Simulation summary

the reaction SiHBr3* → SiHBr2* + Br* on Si-terminated C49-TiSi2(021) (axes a < c < b) was studied in rev-vdW-DF2 (remark: the saddle is mainly another motion than the bond's breaking; further bonds break past the saddle), where its transition-state Si–Br bond length for the bond being broken equals 2.25 angstrom, its abs(ν_imag) at the TS, rigid slab equals 97 cm⁻¹, its q_Bader(ads) at the TS equals -0.22 e and its ZPVE correction to the forward barrier height equals -0.05 eV.